the F-43m phase of SiGe with Zn-for-Ge substitution at 6.25% of the Ge positions (doping level 1.5×10²¹ cm⁻³) (neutral dopants arranged periodically in an ordered alloy, cell fixed to the undoped r2SCAN cell) was studied in r2SCAN (remark: not checked against measurements), where its mean linear lattice strain if the cell were freed equals -0.032 %, its linear lattice strain per dopant density equals -0.22 Å³ and its calculated change in the band gap from the dopants' lattice strain alone equals -0.001 eV. Within PBEsol on rescaled r2SCAN geometries, Br trapped at a vacancy of Hf in HfN (Fm-3m) (Br next to 6 N and 4 Hf) (remark: not checked against measurements; the small cell strains the interstitial, raising its energy) is found to have a binding energy of interstitial Br to the vacancy (positive if they attract, without zero-point energy) of 5.27 eV and a binding energy of interstitial Br to the vacancy (positive if they attract, with zero-point energy from r2SCAN) of 5.28 eV. C on B's site next to a vacancy of N in h-BN (P63/mmc) (at the measured lattice, charge 0, atom: C with 2 N at 1.38 Å, part of the defect) was studied in HSE06 ΔSCF on r2SCAN geometries (remark: such values missed their lab check), where its core-level C 1s binding-energy shift (relative to C on N's site at charge -1) equals 5.98 eV. A Zn atom (bonded to 4 O at 1.88 to 1.97 Å) in amorphous In-Zn oxide (In:Zn = 1:1) (defect-free, quenched sample 7) was studied in HSE06 on r2SCAN geometries (remark: such values missed their lab check; a learned potential made the glass), where its quadrupole coupling C_Q of ⁶⁷Zn equals 21.8 MHz.